Computed values

1. a-InGaZnO<sub>4</sub> (cooling rate 270 K/ps), O atom (bonded to 2 In and 1 Ga; 3.16 Å from the defect) at interstitial H (charge -1; as H on metal; nearest metals Ga at 1.6 Å, Zn at 3.0 Å, In at 3.0 Å, Zn at 3.1 Å and Ga at 3.2 Å): HSE06 on r2SCAN geometries (remark: such values missed their lab check; a learned potential made the glass; usually not the lowest form at this charge; includes a lasting rearrangement of the glass) ¹⁷O C_Q 6.28 MHz